DFT results

## 1T-cobalt ditelluride
DFT-r2SCAN results
median phonon energy weighted by contribution to the resistivity at 77 K: 9.3 meV

## monoclinic Na$_2$O$_{10}$Te$_2$U (C2/m), holes
HSE06 + SOC results
remark: The holes are so heavy that they may hop rather than move in bands, which the calculation assumes
maximum S²σ/τ at 300 K: 11 ×10¹⁰ W/(m K² s)
maximum S²σ/τ at 600 K: 12 ×10¹⁰ W/(m K² s)
maximum S²σ/τ at 900 K: 12 ×10¹⁰ W/(m K² s)